At the revPBE level, cubic SrZrFe4 [F-43m] (at 16 GPa) shows a density of states at the Fermi level of 0.842 states/eV per atom, a spin polarisation in the vicinity of the Fermi level of 0.09 % and a maximum local spin moment of 1.690 μ_B. According to HSE06@PBE, tetragonal Mg2CdZnS4 [I-42m] has a computed bandgap energy of 3.28 eV. According to PBE+D3(BJ), Ti2S3Se [P3m1] (on the lattice of Mo2S3Se) has an average DOS within approximately ±0.2 eV of the Fermi level of 0.368 states/eV per atom. According to PBEsol, PbFe2ZrO6 [R3] has a ΔHf of -1.86 eV per atom.